Computed values

compound & symmetry & system & theory & result \\
\hline
ZnCdBe$_2$O$_4$ & P3m1 & - & r²SCAN & lowest optical phonon at the zone centre (negative if imaginary) 37.07 cm⁻¹ \\
Au$_2$PdLa & R3m & - & GGA-PBEsol & lowest optical phonon at the zone centre (negative if imaginary) 35.38 cm⁻¹ \\
ZnMg$_4$Se$_2$Te$_3$ & R3m & - & PET-OMat-S (machine-learned potential) & lowest optical phonon at the zone centre (negative if imaginary) 26.12 cm⁻¹ \\
ilmenite-type LiAsO$_3$ & R-3 & - & GGA-PBEsol & lowest optical phonon at the zone centre (negative if imaginary) 199.8 cm⁻¹; mean lattice thermal conductivity at 300 K 19.38 W/(m K); lattice thermal conductivity across the c axis at 300 K 26.02 W/(m K); lattice thermal conductivity along the c axis at 300 K 6.110 W/(m K); mean lattice thermal conductivity at 300 K with a single isotope of each element 19.46 W/(m K) \\
PdMoV$_2$ & P4/mmm & - & GGA-PBEsol & lowest optical phonon at the zone centre (negative if imaginary) 138.8 cm⁻¹ \\
Ga$_2$CuLaIn & I-4m2 & - & MACE-MPA-0 (machine-learned potential) & lowest optical phonon at the zone centre (negative if imaginary) 31.94 cm⁻¹ \\
Al$_2$YSc$_2$N$_5$ & R3m & +3% biaxial strain in the (0001) plane & PET-OMat-S+D3(BJ) (machine-learned potential) & lowest optical phonon at the zone centre (negative if imaginary) 108.7 cm⁻¹ \\
MgCaO$_2$ & Pmmn & +2.4% biaxial strain in the (001) plane, other dimensions held & r2SCAN+D3(BJ)-ATM & lowest optical phonon at the zone centre (negative if imaginary) -75.58 cm⁻¹; mean electronic relative permittivity 3.380; long-wavelength refractive index (mean over directions) 1.838 \\
AuCs$_3$Cl$_2$ & I4/mmm & - & r²SCAN & lowest optical phonon at the zone centre (negative if imaginary) 18.04 cm⁻¹; mean electronic relative permittivity 2.777; long-wavelength refractive index (mean over directions) 1.667; birefringence (extraordinary less ordinary index) -0.045 \\
Sn$_3$NO$_4$F$_3$ & R3 & at 5 GPa & PET-OMAD-S (machine-learned potential) & lowest optical phonon at the zone centre (negative if imaginary) 61.94 cm⁻¹ \\
InZr$_3$ & P6$_3$/mmc & - & PET-OMAD-S (machine-learned potential) & lowest optical phonon at the zone centre (negative if imaginary) 85.57 cm⁻¹ \\
AlGa$_2$As$_3$ & P-3m1 & - & GGA-PBEsol & lowest optical phonon at the zone centre (negative if imaginary) 64.74 cm⁻¹ \\
MgB$_2$C$_2$ & Pnnm & at 5 GPa & r²SCAN & lowest optical phonon at the zone centre (negative if imaginary) 161.6 cm⁻¹; mean lattice thermal conductivity at 300 K 55.84 W/(m K); mean lattice thermal conductivity at 300 K with a single isotope of each element 63.80 W/(m K) \\
Ag$_3$V & Pm-3m & on the lattice of VPd3 & HSE & lowest optical phonon at the zone centre (negative if imaginary) 149.7 cm⁻¹ \\
MoAs$_2$ & Fd-3m & - & PET-MAD-S 1.6 (machine-learned potential) & lowest optical phonon at the zone centre (negative if imaginary) -40.75 cm⁻¹ \\
Rb2TaSCl5 & I4mm & - & PET-OMAD-S (machine-learned potential) & lowest optical phonon at the zone centre (negative if imaginary) 18.18 cm⁻¹ \\